Simulation summary

| Compound | Space group | System | Theory | Result |
|---|---|---|---|---|
| YAlO3 | Imma | -2.25% uniaxial strain along [100] | DFT-PBEsol | mean electron mass 0.80 m_e |
| Sc$_{3}$InN$_{4}$ | #65 | uniaxial strain ε = -2% along [001] | SevenNet-0 (machine-learned potential) | volume 11.7 Å³/atom |
| RbWO$_{3}$ | #221 | - | r2SCAN+D3(BJ) | density of states within about 0.2 eV of the Fermi level 0.206 states/eV per atom |
| KLuS2 | R-3m | -3% biaxial strain in the (10-10) plane | PET-OMat-S+D3(BJ) (machine-learned potential) | energy relative to the unstrained cell 14.90 meV/atom; mean in-plane stress, positive in tension -3.436 GPa |